- AsNiSc (No. 216): LDA mean electron effective mass 1.02 electron masses